Simulation summary

## zirconium orthogermanate [I4₁/amd], (001) plane strained biaxially by -0.5%
DFT-PBEsol results
E_strain: 0.634 meV/atom
average in-plane normal stress (+ tensile, − compressive): -1.735 GPa

## Cd₄MgO₅ [I-4], ε_[001] = -0.75%, uniaxial
DFT-PBEsol results
E_strain: 0.074 meV/atom
longitudinal stress in uniaxial tension (+) or compression (−): -0.203 GPa

## AuBaNaSeTe [P2], under uniaxial strain of -2.4% in the [010] direction, other dimensions fixed
MACE-MPA-0 (machine-learned potential) results
E_strain: 2.264 meV/atom
longitudinal stress in uniaxial tension (+) or compression (−): -0.917 GPa

## AuPt₅ [P4/mmm], (001) plane strained biaxially by -2.4%
BEEF-vdW results
remark: doubtful
E_strain: 11.03 meV/atom

## SnGeO4 [Cmmm], +3% biaxial strain in the (001) plane, other dimensions held
rigid-ion Morse (force field) results
E_strain: 31.01 meV/atom
average in-plane normal stress (+ tensile, − compressive): 14.31 GPa

## PbSSeSn [P2/m], (010) plane strained biaxially by +1.6%
DFT (r2SCAN) results
E_strain: 3.913 meV/atom
average in-plane normal stress (+ tensile, − compressive): 1.480 GPa

## zinc-blende magnesium selenide, (110) plane strained biaxially by +3%
DFT (r2SCAN) results
E_strain: 12.50 meV/atom
average in-plane normal stress (+ tensile, − compressive): 2.556 GPa

## MgO₄Zn₃ [I-42m], under uniaxial strain of +1% in the [100] direction, other dimensions fixed
DFT (r2SCAN) results
E_strain: 0.586 meV/atom
longitudinal stress in uniaxial tension (+) or compression (−): 1.715 GPa

## bcc vanadium metal, ε_[111] = +0.75%, uniaxial
PET-OMAD-S (machine-learned potential) results
E_strain: -0.031 meV/atom
longitudinal stress in uniaxial tension (+) or compression (−): -0.113 GPa

## AlAs₂Ga₃P₂ [R3m], (11-20) plane strained biaxially by +1%
GFN1-xTB (tight binding) results
E_strain: 1.813 meV/atom
average in-plane normal stress (+ tensile, − compressive): 1.262 GPa

## Cd₃MgS₂Se₂ [R3m], biaxially strained by +2% in the (0001) plane, cell otherwise fixed
r²SCAN+SOC results
E_strain: 8.709 meV/atom
average in-plane normal stress (+ tensile, − compressive): 3.179 GPa

## Ge₂SiSn [P3m1], (0001) plane strained biaxially by +2%
PET-OMat-S (machine-learned potential) results
E_strain: 8.252 meV/atom
average in-plane normal stress (+ tensile, − compressive): 2.436 GPa

## zinc-blende boron monophosphide, ε_[110] = -2%, uniaxial
DFT (r2SCAN) results
E_strain: 6.069 meV/atom
longitudinal stress in uniaxial tension (+) or compression (−): -8.468 GPa

## Cd₃S₄SeZn₂ [R3m], ε_[11-20] = -1%, uniaxial
r²SCAN+D3(BJ)-ATM results
E_strain: 0.430 meV/atom
longitudinal stress in uniaxial tension (+) or compression (−): -0.595 GPa

## MnAlSn [Pnma], -1.6% biaxial strain in the (001) plane
PET-OMat-S (machine-learned potential) results
E_strain: 2.177 meV/atom
average in-plane normal stress (+ tensile, − compressive): -1.367 GPa

## Mg3BN3 [P4/mmm], +3% biaxial strain in the (001) plane
PET-OMat-S (machine-learned potential) results
E_strain: 13.74 meV/atom
average in-plane normal stress (+ tensile, − compressive): 6.325 GPa